According to r2SCAN+U+rVV10, triclinic CoIrCl6 (space group P1) has a mean atoms-in-molecules (AIM) charge on Co of 1.26 e, a mean atoms-in-molecules (AIM) charge on Ir of 1.21 e and a mean atoms-in-molecules (AIM) charge on Cl of -0.41 e.

At the r2SCAN+rVV10 level, Pd2TiTe6 (space group C2/m) shows an E_f of -0.43 eV per atom.

According to r2SCAN, monoclinic RhIrP6 (space group C2/m) has a B/G of 1.46, a P-wave velocity V_P of 7.32 km s⁻¹, a S-wave velocity V_S of 4.38 km s⁻¹, a mean sound speed of 4.85 km s⁻¹, a Debye temperature θ_D of 570 K and a minimum lattice thermal conductivity κ_min of 1.4 W/(m·K).

According to r2SCAN, orthorhombic TmAgSe2 (space group P212121) has an E_f of -1.41 eV per atom.

According to r2SCAN, orthorhombic ZrPt5 (space group Cmmm) has an EFG V_zz (Zr) of 1.97 ×10²¹ V/m², a η_Q(Zr) of 0.69, an absolute value of the nuclear quadrupole coupling constant of zirconium of 8.40 MHz and a highest NQR transition frequency for Zr of 2.34 MHz.

At the r2SCAN level, rhombohedral Mg2Ni3Sb (space group R-3m) shows a N(E_F) of 0.54 per eV per atom.

According to r2SCAN, orthorhombic Tb3WB7 (space group Cmcm) has a DOS at E_F with SOC of 0.14 per eV per atom.

At the r2SCAN level, Ca2Y3Pt2 (space group C2/m) shows a N(E_F) of 0.58 per eV per atom.